A (100)-oriented surface of uranous-uranic oxide (Cmmm) (d_slab = 6.9 Å) was studied in r2SCAN meta-GGA, where its EA equals 4.8 eV. Within vdW-DF2, the (100) surface of YAgSnTe3 (P21/m) (8.5 Å film) is found to have an EA of 4.0 eV. A (11-20)-oriented surface of Zn3Cd2S2Se3 (R3m) (d_slab = 4.0 Å) was studied in BEEF-vdW, where its EA equals 3.9 eV. Within HISS+SOC, a (010)-oriented surface of TaYN2O (Pmc21) (d_slab = 18.4 Å) is found to have an EA of 2.4 eV.